Q: What does DFT (PBEsol) give for polar orthorhombic (Pca21) HfO2 with Gd on 3.12% of the cation sites and F on 1.56% of the anion sites (stress-free, one quasi-random Hf31GdO63F cell, uniform polarization reversal through the tetragonal structure) (remark: not checked against measurements)?
A: The ferroelectric switching barrier is 76.3 meV per formula unit, the reaction energy of polarization switching, E_final − E_initial, without dopant rearrangement is 2.5 meV per formula unit and the spontaneous polarization P_s (half the switched charge along c) is 52.4 μC/cm2.

Q: What does transition-state theory on PBE0-D3(BJ) with Lindemann falloff give for the gas-phase reaction Al(C2H5)2Br → AlH(C2H5)Br + C2H4 (remark: the same calculation in ωB97M-V missed its lab check on main-group rates; the saddle lies below the separated products)?
A: The log10 of the first-order rate constant in s⁻¹ at 300 °C under 100 Pa of N2 is 0.6.

Task: estimate the DLPNO-CCSD(T)/CBS//B3LYP-D4 plus ωB97M-V/SMD solvation with no outer waters result for the aqueous equilibrium [TiF(OH)3(H2O)2] + HF ⇌ [TiF2(OH)2(H2O)2] + H2O (remark: not checked against measurements, and ωB97M-V/SMD's mean absolute error on binding constants is 8.1 log units).
Answer: log K at 25 °C 9.9

Q: What does rev-vdW-DF2 give for the reaction CCH2CHC* → CCHCHC* + H* on Ir(111) (remark: not checked against measurements)?
A: The ΔE_rxn (species adsorbed separately) is -0.14 eV.